We ran r²SCAN on MgIr2Si2 (space group I4/mmm) and found that its average partial charge on magnesium by Bader partitioning is 1.67 e, its average partial charge on iridium by Bader partitioning is -1.81 e and its average partial charge on silicon by Bader partitioning is 0.98 e.

When Ti5VGa3 (space group P63/mcm) is calculated with r²SCAN, the average partial charge on titanium by Bader partitioning is 0.90 e, the average partial charge on vanadium by Bader partitioning is 0.35 e and the average partial charge on gallium by Bader partitioning is -1.61 e.

We ran r2SCAN+rVV10 on Ni(NH3)4(SCN)2 (space group C2/m) and found that its average partial charge on nickel by Bader partitioning is 1.28 e, its average partial charge on carbon by Bader partitioning is 0.53 e, its average partial charge on nitrogen by Bader partitioning is -1.22 e, its average partial charge on hydrogen by Bader partitioning is 0.40 e and its average partial charge on sulfur by Bader partitioning is 0.08 e.

We ran r2SCAN+rVV10 on Cs6Cl5 (space group C2/m) and found that its average partial charge on cesium by Bader partitioning is 0.79 e and its average partial charge on chlorine by Bader partitioning is -0.87 e.

When Ta2CTeS (space group P3m1) is calculated with r2SCAN+rVV10, the average partial charge on tantalum by Bader partitioning is 1.75 e, the average partial charge on carbon by Bader partitioning is -2.03 e, the average partial charge on tellurium by Bader partitioning is -0.48 e and the average partial charge on sulfur by Bader partitioning is -0.98 e.

When ScTiCu4ZnAl (space group P4/mmm) is calculated with r²SCAN, the average partial charge on scandium by Bader partitioning is 1.52 e, the average partial charge on titanium by Bader partitioning is 1.36 e, the average partial charge on copper by Bader partitioning is -1.00 e, the average partial charge on zinc by Bader partitioning is -0.19 e and the average partial charge on aluminum by Bader partitioning is 1.32 e.

When Ca2ScPt7Si3 (space group I-4m2) is calculated with r²SCAN, the average partial charge on calcium by Bader partitioning is 1.45 e, the average partial charge on scandium by Bader partitioning is 1.74 e, the average partial charge on platinum by Bader partitioning is -1.18 e and the average partial charge on silicon by Bader partitioning is 1.20 e.

We ran r²SCAN on La2MgIr2Al (space group Ibam) and found that its average partial charge on lanthanum by Bader partitioning is 1.35 e, its average partial charge on magnesium by Bader partitioning is 1.52 e, its average partial charge on iridium by Bader partitioning is -2.93 e and its average partial charge on aluminum by Bader partitioning is 1.63 e.